{"formula": "MgO (magnesium monoxide)", "case": "Ga_{Mg}–Vac_{O} center, charge 0, spin 1/2, about C4v symmetry, nucleus: Mg with 6 O at 2.03 to 2.12 Å, 4.25 Å from the atom with the most spin, mean of 4 alike", "xc": "PBEsol on HSE06 geometries", "remark": "the isotropic part lacks core polarization", "²⁵Mg isotropic hyperfine coupling constant [MHz]": -3.08, "axial component b of the ²⁵Mg hyperfine tensor (A_∥ = A_iso + 2b) [MHz]": -0.21}